First-principles data

| Formula | Space group | System | Functional | Remark | Result |
|---|---|---|---|---|---|
| MgCdSe2 | R3m | -0.5% biaxial strain in the (10-10) plane | RPBE | - | strain energy 0.304 meV per atom; average in-plane stress (tensile positive) -0.329 GPa |
| reidite (zirconium orthosilicate) | - | ε_biax = -0.5% in the (001) plane | PBE | - | strain energy 0.820 meV per atom; average in-plane stress (tensile positive) -2.333 GPa |
| 19H-silicon carbide | - | ε_biax = -1.2% in the (0001) plane | PBE | - | strain energy 5.698 meV per atom; average in-plane stress (tensile positive) -7.328 GPa |
| CdZn3O4 | #156 | ε_biax = -0.75% in the (0001) plane | PBE | - | strain energy 0.886 meV per atom; average in-plane stress (tensile positive) -1.278 GPa |
| Ga5As4Sb | #160 | under uniaxial strain of +2.4% in the [0001] direction, other dimensions fixed | PET-OMat-S (machine-learned potential) | - | strain energy 4.914 meV per atom; axial stress under uniaxial loading (tensile positive) 2.591 GPa |
| hexagonal lanthana | - | under biaxial strain of +1.6% in the (0001) plane, other dimensions fixed | PET-OMAD-S (machine-learned potential) | doubtful: it relaxed to a cell whose proportions differ from the given one's by over 8% | strain energy 9.749 meV per atom; average in-plane stress (tensile positive) 5.472 GPa |
| hcp elemental silver | #194 | under biaxial strain of +3% in the (0001) plane, other dimensions fixed | PBEsol | doubtful | strain energy 21.96 meV per atom |
| LaFeSi | #129 | uniaxial [001] strain of -4.5% | SevenNet-0 (machine-learned potential) | - | strain energy 6.067 meV per atom; axial stress under uniaxial loading (tensile positive) -2.179 GPa |
| Ni2Cu | #139 | ε_biax = +1% in the (001) plane | MEAM (force field) | - | strain energy 1.329 meV per atom; average in-plane stress (tensile positive) 1.868 GPa |
| HZO (HfZrO4) | #115 | applied [110]–[001] shear of +2.25% | AM05 | - | strain energy 0.484 meV per atom; shear stress 0.435 GPa |
| MnFe2Pd3Ni6 | #25 | ε_biax = +1.6% in the (001) plane | PET-OMat-S (machine-learned potential) | - | strain energy 4.030 meV per atom; average in-plane stress (tensile positive) 3.125 GPa |
| TiWO5 | #38 | ε_biax = +1.2% in the (001) plane | vdW-DF-C09 | - | strain energy 6.420 meV per atom; average in-plane stress (tensile positive) 6.526 GPa |
| TiSi2C3 | #119 | ε_biax = +2% in the (001) plane | LDA | - | strain energy 8.703 meV per atom; average in-plane stress (tensile positive) 6.482 GPa |
| InGaSSe | - | nanosheet, both in-plane lattice constants changed by +1% | r2SCAN | - | strain energy 1.600 meV per atom; avg. in-plane σ_2D (tension > 0) 0.879 N/m; m_h* (harmonic average over directions) 2.766 mₑ |
| HfSn2S5Se | - | sheet, +0.75% biaxial strain in its plane | PBEsol | - | strain energy 0.952 meV per atom; avg. in-plane σ_2D (tension > 0) 0.628 N/m |
| SnGeO4 | #65 | under uniaxial strain of +4.5% in the [100] direction, other dimensions fixed | PBEsol | - | strain energy 25.53 meV per atom; axial stress under uniaxial loading (tensile positive) 16.27 GPa |
| GaAlP2 | #156 | uniaxial [1-100] strain of +2% | r2SCAN | - | strain energy 3.613 meV per atom; axial stress under uniaxial loading (tensile positive) 2.837 GPa |
| SiGe15 | #156 | ε_biax = +1% in the (0001) plane | Tersoff (force field) | - | strain energy 2.550 meV per atom; average in-plane stress (tensile positive) 1.788 GPa |
| SiGe | #51 | ε_biax = -2.4% in the (100) plane | MACE-MPA-0 (machine-learned potential) | - | strain energy 13.42 meV per atom; average in-plane stress (tensile positive) -4.239 GPa |
| Si2GeN4 | #1 | under uniaxial strain of +1% in the [010] direction, other dimensions fixed | r2SCAN | - | strain energy 1.299 meV per atom; axial stress under uniaxial loading (tensile positive) 3.760 GPa |
| monoclinic barium bismuthate | #12 | ε_biax = +1.5% in the (001) plane | SevenNet-0 (machine-learned potential) | - | strain energy 3.658 meV per atom; average in-plane stress (tensile positive) 2.230 GPa |
| InAlPSb | #25 | under uniaxial strain of -3% in the [001] direction, other dimensions fixed | LDA | - | strain energy 6.618 meV per atom; axial stress under uniaxial loading (tensile positive) -2.738 GPa |
| monoclinic hafnia | #14 | ε_biax = +1.5% in the (001) plane | PET-OMat-S (machine-learned potential) | - | strain energy 6.294 meV per atom; average in-plane stress (tensile positive) 5.736 GPa |
| RuCuAl | F-43m | +1.5% biaxial strain in the (111) plane | vdW-DF2 | - | strain energy 1.108 meV per atom; average in-plane stress (tensile positive) 1.101 GPa |